Computed values

[r²SCAN] rhombohedral Mn2ZnC(11-20) in #160, film thickness 7.0 Å: magnetic moment = 1.40 μB/atom
[EV93] orthorhombic ScRhGe(010) in #62, film thickness 4.1 Å: calculated band gap = 0.00 eV
[r²SCAN] SrCaAg in P-1: volume = 35.6 Å³/atom
[LDA] Na4AgI5 in R-3m, neutral I vacancy (site 2 of 3), 30-atom cell, from the pure elements (remark: doubtful: it includes the strain energy of another functional's geometry): formation energy = 3.97 eV
[GGA-PBEsol] phi-AgIn2 in I4/mcm, Ir substituting for Ag, 1 in 8: substitution energy = -0.31 eV
[LDA] hexagonal V5P3 in #193, neutral interstitial C, simulation box of 32 atoms: density of states within about 0.4 eV of the Fermi level = 0.877 states/eV per atom
[GGA-PBEsol] Cs2N3Br in P4/mbm, (100) surface, 9.4 Å film: electron affinity = 1.12 eV
[HSE12s] orthorhombic Ba4Au3Zn in #25, In on the Zn site, 1-in-4 replacement: density of states within about 0.4 eV of the Fermi level = 0.658 states/eV per atom
[r2SCAN+rVV10] tetragonal ZrTi6N7 in #139, Cl on the N site (site 1 of 4), with 7.14% chlorine: density of states within about 0.4 eV of the Fermi level = 0.411 states/eV per atom
[HSE06] orthorhombic Zn2ZrGe2(001) in #63, film thickness 3.8 Å: work function = 4.34 eV
[HSE06] orthorhombic In7NP3As3 in #44: calculated widest gap near the Fermi level = 0.512 eV, calculated gap between filled and empty levels = 0.512 eV
[HSE06] SnGe5Si2 in I-4, Sb substituting for Sn, 1 in 5: calculated widest gap near the Fermi level = 0.756 eV, calculated gap between filled and empty levels = 0.000 eV
[r²SCAN] rhombohedral TaMo6 in #148, Pb on the Ta site, 1-in-5 replacement: lattice constant a = 11.86 Å, lattice constant c = 2.771 Å, mean distance from the doped site to its 8 nearest neighbours = 2.839 Å, change in volume per atom = 0.886 %
[GGA-PBEsol] Zr2Nb2Pd in I4/mmm, (101) surface, 9.8 Å film: surface energy = 2.34 J/m2
[LDA] tetragonal CaCoMnGe2(100) in #119, film thickness 7.9 Å: work function = 4.08 eV
[HSE06] rhombohedral CdHg2Zn2S5(11-20) in #160, film thickness 4.0 Å: calculated band gap = 2.81 eV